Computed values

LAK run on A15 IrNb3, r2SCAN structure finished: vF (Fermi-surface average) = 5.51 ×10⁵ m/s
DFT-r2SCAN run on F at the Mo(110)/α-quartz SiO2(0001) coincidence interface with O-terminated SiO2, most stable site, one solute atom per 1.19 nm², matched at 17:6 surface cells, rotated by 4.7°, SiO2 strained by -0.9% and -4.3% (remark: an idealized interface, with no sites tried inside the SiO2; the partner has distorted) finished: distance between the fluorine solute and its closest molybdenum neighbor = 2.16 Å, distance between the fluorine solute and its closest oxygen neighbor = 2.63 Å, Bader charge of the fluorine solute = -0.72 e, V_Vor(F solute) = 14.8 Å3
PBE0-D3(BJ) run on gaseous LaCl2(OEt) finished: dipole moment = 4.69 D, energy of the highest occupied molecular orbital = -8.09 eV, calculated frontier orbital energy gap = 6.11 eV, ZPE correction to the electronic energy = 186.8 kJ/mol, S°(298 K) = 430 J/(mol K), harmonic wavenumber of the strongest infrared band = 1158 cm⁻¹
r²SCAN + transition-state theory run on H interstitial in an amorphous In-Ga mixed oxide (In:Ga = 1:5 by moles of metal), 180-atom sample no. 3 (remark: a learned potential made the glass; not checked against measurements) finished: proton-to-deuteron diffusion coefficient ratio at 100 °C = 1.9, proton-to-deuteron diffusion coefficient ratio at 200 °C = 1.6, proton-to-deuteron diffusion coefficient ratio at 300 °C = 1.5, proton-to-deuteron diffusion coefficient ratio at 400 °C = 1.4
DFT-r2SCAN run on Ta at the Σ5 (210)[001] symmetric tilt grain boundary in bcc Mo, substituting for Mo, 1.13 solute atoms per nm² finished: shortest tantalum-molybdenum distance = 2.76 Å, Bader charge qB of the Ta impurity = 0.68 e, normal expansion relative to the clean grain boundary = 0.01 Å
scalar-relativistic r²SCAN run on Kr + Bi system (two neutral atoms in free space), lowest electronic state found, classical scattering by the repulsive part of the potential, Kr striking Bi at rest, by laboratory energy (remark: not checked against measurements) finished: stopping cross section due to elastic nuclear collisions at 140 eV = 331 eV Å², stopping cross section due to elastic nuclear collisions at 420 eV = 618 eV Å², stopping cross section due to elastic nuclear collisions at 1401 eV = 1160 eV Å², stopping cross section due to elastic nuclear collisions at 4203 eV = 1880 eV Å²
HSE06//r²SCAN+rVV10 run on rearranged hexagonal La2O3(0001) surface, hydroxylated with OH groups, with 0.8 F/nm² substituted one-for-one for OH, reaction OH(surface) + HF(g) → F(surface) + H2O(g), 1.20 nm² cell (remark: not checked against measurements) finished: avg. reaction energy, zero to current coverage = -0.96 eV
transition-state theory on rev-vdW-DF2//r²SCAN+rVV10 run on amorphous SiO2 with 4.1 OH per nm², carrying the product of O-H* + WF6 → O-WF5* + HF, H2 adsorbed, 1.45 nm² cell, gas at 10 Pa (remark: not checked against measurements; one patch of a glass that a learned potential made; the reference surface relaxed to a lower form; the slab has a lower form) finished: log10(equilibrium coverage) of the molecularly adsorbed species at 250 °C, as a fraction of sites and with reactions neglected = -7.7
HSE06-D3//r²SCAN+rVV10 run on Sn(NEtMe)4 adsorbed on hydroxylated α-Al2O3(0001), with 15.3 bridging OH per nm², coverage 0.73 per nm², intact (remark: not checked against measurements) finished: energy of adsorption, negative when adsorption is favorable = -1.18 eV
r²SCAN+rVV10 run on SiHMe3 adsorbed on bare amorphous InGaZnO4, coverage 0.86 per nm², intact (remark: not checked against measurements; one small patch, and a learned potential made the glass; at best metastable, as a reacted form is lower in r2SCAN+rVV10) finished: energy of adsorption, negative when adsorption is favorable = -1.10 eV
LAK on r²SCAN geometries run on amorphous oxide with a metal composition of In:Ga:Zn = 2:2:1, Zn atom (with a share of the trapped electrons; neighbours O at 2.02, 2.09 and 2.22 Å; nearest metal Zn at 2.50 Å; 5.04 Å from the defect) at interstitial H (charge -1; as a hydroxyl; nearest metals Ga at 2.4 Å, Zn at 2.6 Å, Zn at 2.6 Å, In at 2.8 Å and Ga at 2.9 Å) (remark: such values missed their lab check; a learned potential made the glass; it may ionize in a larger cell; metals trap two of the electrons, and in HSE06 such forms are almost never as stable as charge +1) finished: nuclear quadrupole coupling constant C_Q of ⁶⁷Zn = 31.3 MHz, quadrupole asymmetry parameter η = 0.25
rev-vdW-DF2 run on reaction cyclo[C(CH3)CH2CH2CHCH]* → MeCpH* + H* on Si-terminated PtSi(011) (axes b < a < c), MeCpH: 1-methylcyclopentadiene (remark: not checked against measurements) finished: reaction energy with each species adsorbed separately = -0.35 eV
optB88-vdW//rev-vdW-DF2 run on WOI(a) → WI(a) + O(a) on the Si-terminated (112) face of the tetragonal polymorph of WSi2 (remark: this method puts whole depositions too far uphill; the surface itself rearranges) finished: reaction energy with each species adsorbed separately = 0.05 eV
r²SCAN ΔSCF on r²SCAN+rVV10 geometries run on uncovered (0001) face of ruthenium, N atom (in C6H14N; bonded to 2 C, and to Ru of the surface) of the adsorbed product of the step SiH3(NiPr2) → SiH3* + NiPr2*, coverage 0.99 per nm² (remark: not checked against measurements; the product may have lower forms) finished: chemical shift of the nitrogen 1s binding energy relative to nitrogen bound to 2 C and Si in SiH3(NiPr2) vapour, after adding the work function that the surface has before adsorption = -1.44 eV, initial-state part of the N 1s shift (relative to N bonded to 2 C and Si in gaseous SiH3(NiPr2), after adding the adsorbate-free surface's work function) = 2.17 eV, final-state (screening) part of the N 1s shift (relative to N bonded to 2 C and Si in gaseous SiH3(NiPr2), after adding the adsorbate-free surface's work function) = -3.61 eV
r²SCAN-D4//ωB97X-D3(BJ) run on gaseous GaCl(AsH3), name: (arsine)chlorogallium (remark: not checked against measurements) finished: IP_vert = 8.94 eV, adiabatic ionization energy (AIE) = 8.22 eV, E(neutral) − E(anion) with both at the neutral equilibrium geometry = 0.27 eV, EA_ad = 0.40 eV, E(neutral) − E(anion) at the anion's equilibrium geometry = 0.55 eV
DFT (LDA) run on barium-doped Hf0.5Zr0.5O2 in the polar Pca2_1 phase, Ba on 3.12% of cation sites with compensating V_O on 1.56% of O sites, (111) film at -2% biaxial strain, one quasi-random Zr16Hf15BaO63 cell, single domain, axis 1 the long one and 3 along the polarization as counted from fluorite (remark: not checked against measurements) finished: elastic stiffness coefficient c44 (Voigt notation) = 91 GPa, elastic stiffness coefficient c55 (Voigt notation) = 99 GPa, elastic stiffness coefficient c66 (Voigt notation) = 129 GPa
RPBE on r²SCAN geometries run on titanium trialuminide (I4/mmm), vacancy-mediated In diffusion, on Al's site, paired with a vacancy of Al (remark: not checked against measurements; an upper bound; activation energies built on it missed their lab check) finished: migration barrier within the (001) plane = 0.82 eV, upper bound on the migration barrier for three-dimensional diffusion = 1.29 eV, peak energy of the highest impurity–vacancy exchange step, measured from the most strongly bound impurity–vacancy pair = 0.60 eV
LAK on r²SCAN geometries run on amorphous In-Ga-Zn oxide (In:Ga:Zn = 2:1:1), O atom (neighbours Ga at 1.91 Å (which has 4 O), Zn at 1.99 Å (4 O), Zn at 2.09 Å (4 O), In at 2.24 Å (5 O); 2.89 Å from the defect) at an O vacancy (charge +1; the missing O was bonded to 2 In and 2 Zn; nearest metals Zn at 2.2 Å, In at 2.2 Å, In at 2.3 Å, Zn at 2.5 Å and Zn at 3.5 Å) (remark: not checked against measurements; a learned potential made the glass; it may ionize in a larger cell; this form is never the stable one in HSE06) finished: contact hyperfine parameter for O-17 = -58.6 MHz, smallest-magnitude ¹⁷O A-tensor principal component = -52.2 MHz, intermediate-magnitude principal value of the ¹⁷O hyperfine tensor = -52.5 MHz, oxygen-17 principal hyperfine parameter A of largest magnitude = -71.2 MHz
r²SCAN-D4//ωB97X-D3(BJ) run on ionizing electron collision that splits a free NI molecule to give I + N⁺ + 2e (remark: not checked against measurements) finished: 0 K thermochemical threshold energy = 16.69 eV
optB88-vdW//rev-vdW-DF2 run on the reaction cyclo[CCCH2CH2CH(O)CCHCH2]* → CCHCH2CCCH2CH2CHO* on Ir(211) (remark: the same calculation in rev-vdW-DF2 missed its lab check) finished: barrier height from the adsorbed reactant to the transition state = 0.88 eV
DD-PBE0 on HSE06 geometries run on aluminium nitride, H_{i}-Va_{Al}, charge 0, spin 1, about Cs symmetry, nucleus: H with 1 N at 1.03 Å, part of the defect, 2.65 Å from the atom with the most spin finished: ¹H isotropic hyperfine coupling constant = 0.74 MHz, T(¹H) (A∥ = A_iso + 2T) = -1.29 MHz, Voronoi spin population of the atom = 0.009 electrons
ωB97M-V/SMD//B3LYP-D4 run on first transition state in the aqueous cleavage of the Si-O bond of Si(OH)2-O in the ring Si(OH)2O(Si(OH)2O)3 (a cluster model of SiO2) by F⁻, 3 further explicit waters, etchant at 1 mol/L, associative path; at this point: Si-F forms finished: Wiberg bond index of the Si–O bond to the leaving group = 0.69, IAO charge on the central Si atom = 1.92 e, partial charge on the leaving oxygen from intrinsic atomic orbital analysis = -1.02 e, Wiberg index for the partially formed Si-F bond = 0.24
binary-encounter-Bethe (BEB) theory on Hartree-Fock orbitals with an ωB97M-V threshold run on gaseous N2H, name: diazenyl radical (remark: not checked against measurements) finished: total electron-impact ionization cross section at 10 eV = 0.0342 Å², total electron-impact ionization cross section at 12 eV = 0.149 Å², total electron-impact ionization cross section at 15 eV = 0.306 Å², total electron-impact ionization cross section at 20 eV = 0.866 Å², total electron-impact ionization cross section at 30 eV = 1.94 Å², total electron-impact ionization cross section at 50 eV = 3.00 Å²
ωB97M-V//ωB97X-D3(BJ) run on gas-phase addition reaction of MoO2Br2 with SiH2Cl2 giving MoO(SiH2ClO)Br2Cl finished: ratio of the Eckart tunneling-corrected to the uncorrected rate constant for the highest TS at 100 °C = 1, ratio of the Eckart tunneling-corrected to the uncorrected rate constant for the highest TS at 200 °C = 1, ratio of the Eckart tunneling-corrected to the uncorrected rate constant for the highest TS at 300 °C = 1, ratio of the Eckart tunneling-corrected to the uncorrected rate constant for the highest TS at 400 °C = 1
HSE06 on r²SCAN geometries run on amorphous oxide with a metal composition of In:Ga:Zn = 1:1:4, In atom (bonded to 6 O; 3.61 Å from the defect) at interstitial H (charge -1; as H on metal; nearest metals In at 1.8 Å, In at 2.0 Å, Zn at 3.0 Å, Zn at 3.0 Å and Zn at 3.2 Å) (remark: such values missed their lab check, which had only other elements; a learned potential made the glass; usually not the lowest form at this charge; includes a lasting rearrangement of the glass) finished: ¹¹⁵In NQCC (C_Q) = 277 MHz
ωB97M-V//ωB97X-D3(BJ) run on gaseous IrO2F2⁻, singlet, anion of: difluorodioxoiridium finished: S–T gap E_triplet − E_singlet (without ZPVE) = 0.38 eV
BEEF-vdW on rescaled rev-vdW-DF2 geometries run on substitutional Si atom in the top layer of Rh(100) (remark: the same calculation in rev-vdW-DF2 missed its lab check on pure metals) finished: substitution energy of Si for Rh relative to bulk Si and bulk Rh = -1.64 eV, ΔE_seg (this site minus the equivalent site at 3.7 Å depth) = -0.55 eV
PBE0-D3(BJ)//ωB97X-D3(BJ) run on gaseous MoCp(CO)(NO), name: carbonyl(cyclopentadienyl)(nitrosyl)molybdenum (remark: not checked against measurements) finished: E(neutral) − E(anion) with both at the neutral equilibrium geometry = 1.19 eV, EA_ad = 1.56 eV, E(neutral) − E(anion) at the anion's equilibrium geometry = 2.00 eV
DFT-r2SCAN run on amorphous In-Ga-Zn oxide (In:Ga:Zn = 1:3:2), O atom (bonded to 2 Ga; to 2 Ga and 1 Zn without the defect; 1.47 Å from the defect) at interstitial H (charge -1; as a hydroxyl; nearest metals Zn at 2.2 Å, Ga at 2.5 Å, Ga at 2.7 Å, In at 2.8 Å and Ga at 3.0 Å) (remark: not checked against measurements; a learned potential made the glass; it may ionize in a larger cell; metals trap two of the electrons, and in HSE06 such forms are almost never as stable as charge +1; includes a lasting rearrangement of the glass; without the cell's charged background, about 0.2 eV higher per unit of positive charge; with the core hole its sign may differ) finished: initial-state oxygen 1s core-electron binding energy minus its mean value in the film without defects = -0.49 eV, initial-state O 1s core-level binding energy shift relative to the same atom in the defect-free structure = -0.34 eV
DFT-r2SCAN run on amorphous In-Ga oxide (In:Ga = 3:1), O atom (bonded to 2 In and 1 Ga at 1.85 to 2.12 Å), defect-free, quenched sample 2 (remark: such values missed their lab check; a learned potential made the glass) finished: ¹⁷O QCC (C_Q) = 4.51 MHz, quadrupole asymmetry parameter η = 0.10
rev-vdW-DF2//r²SCAN+rVV10 run on hydroxylated monoclinic HfO2(-111) (2.3 terminal OH and 2.3 bridging OH per nm²) with adsorbed TiI4, coverage 0.76 per nm², intact (remark: not checked against measurements; a bond of the surface opens) finished: energy of adsorption, negative when adsorption is favorable = -2.02 eV
r²SCAN + Landauer transport run on antiphase boundary on (0 0 1) with displacement vector 1/2[1 0 0] in fluorite CoSi2 (remark: this method missed its lab check on pure metals' clean boundaries) finished: specific resistance = 1.25 fΩ m², average reflection probability R = 49.7 %, Landauer conductance divided by cross-sectional area = 0.3973 ×10¹⁵ S/m²